Crystal & Space group & Method & Bulk elastic modulus [GPa] & expt. \\
\hline
NaCl-type tin antimonide & - & PET-MAD-S 1.6 (machine-learned potential) & 57 & - \\
hexagonal zirconium carbide (ZrC) & P6$_3$/mmc, hexagonal & PET-MAD-S 1.6 (machine-learned potential) & 195 & ZrC (cubic, Fm-3m): bulk modulus 223 GPa (polycrystal, 293 K) \\
La2GaAlO6 & P4/mmm & PET-OMat-S (machine-learned potential) & 183 & - \\
cubic Sn$_5$Ge$_3$ (tin germanide) & P-43m, cubic & GFN1-xTB (tight binding) & 63 & - \\